When B on N's site next to Mg on B's site in h-BN [P63/mmc] (at the measured lattice, charge +2, spin 1/2, about Cs symmetry, nucleus: B with 3 N at 1.43 to 1.54 Å, 2.45 Å from the atom with the most spin) is calculated with PBEsol on HSE06 geometries, the a_iso(¹¹B) is 8.11 MHz, the dipolar hyperfine coupling T of ¹¹B (A∥ = a_iso + 2T) is -1.27 MHz, the CQ(¹¹B) is 3.28 MHz and the spin density integrated over the atom's Voronoi cell is 0.039 electrons.